{"compound": "Zr2Ni2Ge3", "space_group": "Cmcm", "method": "MACE-MPA-0 (machine-learned potential)", "average volume per atom [Å3/atom]": 15.9}
{"compound": "SnSi5C6", "space_group": "R3", "method": "GFN1-xTB (tight binding)", "calculated widest gap in the density of states around EF [eV]": 2.819, "calculated energy gap between occupied and unoccupied states [eV]": 2.819}
{"compound": "(100) AlMn surface", "space_group": "Pmma", "system": "21.3-Å-thick slab", "method": "HSE", "calculated bandgap energy [eV]": 0.00}
{"compound": "Ca2RaAs2", "space_group": "P-3m1", "method": "HISS", "calculated minimum vertical band gap [eV]": 2.466}
{"compound": "Co3Fe2", "space_group": "I4/mmm", "system": "neutral Fe-site vacancy, 25-site supercell, μ_Fe at the Fe-rich limit", "method": "r²SCAN", "remark": "doubtful: it includes the strain energy of another functional's geometry", "formation enthalpy [eV]": 2.51}
{"compound": "Au4Ba3", "space_group": "Immm", "method": "r²SCAN", "formation energy from the elements [eV atom⁻¹]": -0.80}
{"compound": "(10-10) Co3Ta2Si surface", "space_group": "P63/mmc", "system": "12.5-Å-thick slab", "method": "r²SCAN+rVV10", "D(E) averaged from about 0.2 eV below to about 0.2 eV above EF [states/eV per atom]": 1.010}
{"compound": "Al4In3As5Sb2", "space_group": "Cm", "system": "Cd-for-In substitution (site 2 of 3), 1 of 9 replaced", "method": "GGA-PBEsol", "ΔE_sub [eV]": 0.73}
{"compound": "PdNbGe", "space_group": "P-62m", "system": "neutral Nb-site vacancy, 27-atom supercell, referenced to the pure elements", "method": "HSE", "remark": "doubtful: it includes the strain energy of another functional's geometry", "formation enthalpy [eV]": 1.29}
{"compound": "Ga4N3As", "space_group": "Cm", "system": "Mg-for-Ga substitution (next to 3 N), 1 of 16 replaced", "method": "GGA-PBEsol", "D(E) averaged from about 0.4 eV below to about 0.4 eV above EF [states/eV per atom]": 0.063}
{"compound": "ZnPdIr2Sc4", "space_group": "R-3m", "system": "neutral Pd-on-Zn antisite defect, supercell size: 32 atoms", "method": "r²SCAN+SOC", "D(E) averaged from about 0.4 eV below to about 0.4 eV above EF [states/eV per atom]": 0.487}
{"compound": "Co2B", "space_group": "I4/mcm", "method": "PBEsol+DMFT", "long-time d-shell moment in the paramagnet (maximum over sites) [μB]": 0.452, "max. instantaneous d moment [μB]": 1.493}
{"compound": "SnZnNb4C2", "space_group": "P-6m2", "system": "neutral Zn-on-Sn antisite defect, supercell size: 32 atoms", "method": "optPBE-vdW", "D(E) averaged from about 0.4 eV below to about 0.4 eV above EF [states/eV per atom]": 0.467}
{"compound": "MnY2S4", "space_group": "I41/amd", "system": "Zr-for-Y substitution, 1 of 8 replaced", "method": "r²SCAN", "unit-cell parameter a [Å]": 7.796, "lattice constant c [Å]": 11.02, "average bond length at the dopant site (6 nearest neighbors) [Å]": 2.630, "volume change per atom [%]": -1.766}
{"compound": "(010) Pd5Pt2Fe2 surface", "space_group": "C2/m", "system": "7.6-Å-thick slab", "method": "GGA-PBEsol", "surface formation energy [J/m^2]": 2.14}
{"compound": "(11-20) Sn4CuAu2Co surface", "space_group": "P3m1", "system": "6.2-Å-thick slab", "method": "r²SCAN", "surface formation energy [J/m^2]": 0.96}
{"compound": "AlFeCrW", "space_group": "F-43m", "system": "Si-for-Al substitution, 1 of 8 replaced", "method": "GGA-PBEsol", "D(E) averaged from about 0.4 eV below to about 0.4 eV above EF [states/eV per atom]": 0.973, "spin polarization ratio near the Fermi energy [%]": -35.80, "total magnetic moment per cell [μB]": 6.47, "largest local spin magnetic moment μ_spin [μB]": 0.546}
{"compound": "(11-20) ULi2N2 surface", "space_group": "P-3m1", "system": "6.9-Å-thick slab", "method": "PBEsol+SOC", "surface formation energy [J/m^2]": 1.33}
{"compound": "(110) Ti8C2N3 surface", "space_group": "C2/m", "system": "15.3-Å-thick slab", "method": "GGA-PBEsol", "surface formation energy [J/m^2]": 2.67}
{"compound": "(010) Si2CGe surface", "space_group": "Cm", "system": "10.0-Å-thick slab", "method": "r²SCAN+rVV10", "electron affinity χ [eV]": 4.29}
{"compound": "(100) HgCd2Te3 surface", "space_group": "Pmn21", "system": "9.2-Å-thick slab", "method": "sX-LDA", "calculated bandgap energy [eV]": 1.57}
{"compound": "FeSn4", "space_group": "P4/mcc", "method": "MACE-MPA-0 (machine-learned potential)", "G_VRH [GPa]": 12.49, "VRH Young's modulus [GPa]": 33.98, "C11 [GPa]": 53.67, "C12 [GPa]": 24.07, "C13 [GPa]": 37.84, "C33 [GPa]": 69.57}
{"compound": "AuMnSe4", "space_group": "P2/m", "method": "optB88-vdW", "D(E) averaged from about 0.4 eV below to about 0.4 eV above EF [states/eV per atom]": 0.403, "spin polarization ratio near the Fermi energy [%]": -54.22, "largest local spin magnetic moment μ_spin [μB]": 2.145}
{"compound": "ScOI", "space_group": "C2/m", "system": "two-dimensional structure, layer count 2", "method": "LAK", "ionization potential [eV]": 5.97}
{"compound": "MoW2S5Te", "space_group": "P3m1", "system": "As-for-S substitution (site 2 of 5), 1 of 20 replaced", "method": "LDA", "calculated widest gap in the density of states around EF [eV]": 0.262, "calculated energy gap between occupied and unoccupied states [eV]": 0.000}
{"compound": "ordered Sn0.5Ge1.5SiN4", "space_group": "R-3m", "system": "Sb-for-Si substitution, 1 of 4 replaced", "method": "optB88-vdW", "calculated widest gap in the density of states around EF [eV]": 0.782, "calculated energy gap between occupied and unoccupied states [eV]": 0.000}
{"compound": "Ti2C", "space_group": "P-62m", "method": "r²SCAN", "D(E) averaged from about 0.4 eV below to about 0.4 eV above EF [states/eV per atom]": 0.627}
{"compound": "RhCrAs", "space_group": "P31m", "system": "Mo-for-Cr substitution, 1 of 9 replaced", "method": "GGA-PBEsol", "remark": "not the ground state", "D(E) averaged from about 0.4 eV below to about 0.4 eV above EF [states/eV per atom]": 0.841, "spin polarization ratio near the Fermi energy [%]": 28.67, "total magnetic moment per cell [μB]": 24.85, "largest local spin magnetic moment μ_spin [μB]": 3.068}
{"compound": "(11-20) ZnKP surface", "space_group": "P-6m2", "system": "12.1-Å-thick slab", "method": "GGA-PBEsol", "electron affinity χ [eV]": 2.47}
{"compound": "(100) GaIrZr4 surface", "space_group": "I422", "system": "6.6-Å-thick slab", "method": "optB88-vdW", "remark": "doubtful: it includes the strain energy of another functional's geometry", "surface formation energy [J/m^2]": 2.01}
{"compound": "NiCu3Ca2As4", "space_group": "P-4m2", "system": "neutral As-site vacancy (site 3 of 3), supercell size: 30 atoms", "method": "LDA", "D(E) averaged from about 0.4 eV below to about 0.4 eV above EF [states/eV per atom]": 0.452}
{"compound": "ordered ScTa0.5Nb0.5Ge", "system": "thin (001)-oriented layer, ~15 Å thick, outermost Sc replaced by Zr", "method": "HSE", "D(E) averaged from about 0.2 eV below to about 0.2 eV above EF [states/eV per atom]": 0.798}